Simulation summary

Q: What does HSE06 give for an O vacancy with 2 H atoms added near the interface between HfO$_{2}$ and Si(001) (interface 1 (upper Si(001) against HfO$_{2}$) + 2.7 Å into a-HfO$_{2}$) (remark: one site in one model; this method missed its lab check)?
A: The energy of the +2/0 charge transition level above the valence-band maximum of silicon is 0.95 eV.